* gaseous Zr(vinyl)(OMe)3⁻, doublet, anion of: trimethoxo(vinyl)zirconium: ωB97X-D3(BJ) (remark: the ion is at best metastable) Zr(center)–C(ligand) distance 2.301 Å, center-to-ligand d_min(Zr–O) 2.003 Å, maximum centre-to-ligand Zr–O distance 2.018 Å, smallest ∠(C–Zr–O) 89 degrees, maximum C–Zr–O valence angle 134 degrees, smallest angle subtended at zirconium by two bonded oxygen atoms 101 degrees
* gaseous Zr(iPr)4: PBE0-D3(BJ) Zr-L bond length (L bound through C) 2.233 Å, intrinsic atomic orbital charge on the central Zr 1.42 e, net Bader charge on the Zr center 2.14 e
* gaseous ZrMeCl3⁻, doublet, anion of: trichloro(methyl)zirconium: ωB97X-D3(BJ) distance between Zr and C 2.255 Å, Zr(center)–Cl(ligand) distance 2.439 Å, smallest ∠(C–Zr–Cl) 96 degrees, maximum C–Zr–Cl valence angle 126 degrees, smallest angle subtended at zirconium by two bonded chlorine atoms 103 degrees, largest ∠Cl–Zr–Cl 135 degrees
* gaseous Zr(MeCp), name: (methylcyclopentadienyl)zirconium: ωB97X-D3(BJ) (remark: a ground state's spin is unsure) Zr(center)–C(ligand) distance 2.408 Å
* gaseous ZrMeCl⁻, doublet, anion of: chloro(methyl)zirconium: ωB97X-D3(BJ) distance between Zr and C 2.236 Å, distance between Zr and Cl 2.435 Å, carbon–zirconium–chlorine angle 145 degrees
* gaseous ZrMe3⁺, singlet, cation of: trimethylzirconium: ωB97X-D3(BJ) Zr(center)–C(ligand) distance 2.137 Å, ∠C–Zr–C 103 degrees
* gaseous Zr(CF3)Cl3⁺, doublet, rearranged, cation of: trichloro(trifluoromethyl)zirconium: ωB97X-D3(BJ) distance between Zr and C 3.505 Å, shortest d(Zr–Cl) 2.266 Å
* gaseous ZrCp⁻, triplet, anion of: (cyclopentadienyl)zirconium: ωB97X-D3(BJ) Zr(center)–C(ligand) distance 2.448 Å
* gaseous ZrMe4: PBE0-D3(BJ) Zr-L bond length (L bound through C) 2.215 Å, intrinsic atomic orbital charge on the central Zr 1.52 e, net Bader charge on the Zr center 2.23 e
* gaseous ZrMeCl3⁺, doublet, cation of: trichloro(methyl)zirconium: ωB97X-D3(BJ) distance between Zr and C 2.513 Å, Zr(center)–Cl(ligand) distance 2.267 Å, carbon–zirconium–chlorine angle 105 degrees, ∠Cl–Zr–Cl 114 degrees
* gaseous Zr(CH2SiMe3)Cl3, name: trichloro(trimethylsilylmethyl)zirconium: ωB97X-D3(BJ) Zr(center)–C(ligand) distance 2.141 Å, Zr(center)–Cl(ligand) distance 2.333 Å, smallest ∠(C–Zr–Cl) 105 degrees, maximum C–Zr–Cl valence angle 108 degrees, smallest angle subtended at zirconium by two bonded chlorine atoms 111 degrees, largest ∠Cl–Zr–Cl 115 degrees
* gaseous Zr(vinyl)4: PBE0-D3(BJ) Zr-L bond length (L bound through C) 2.191 Å, intrinsic atomic orbital charge on the central Zr 1.28 e, net Bader charge on the Zr center 2.23 e